Computed values

At the PBEsol level, the (11-20) surface of KBiTe2 in R-3m (4.5 Å film) shows a surface energy of 0.24 J/m².

According to r2SCAN, Zn₂Au₃Ti in P4/mmm has an energy of formation of -0.33 eV per atom.

According to AM05, PbFCl-type BaFI (100) (t_film = 6.9 Å) has an ionization potential of 4.47 eV.

According to BLYP, the (11-20) surface of BaTa2O6 in P-31m (10.7 Å film) has an electron affinity of 2.72 eV.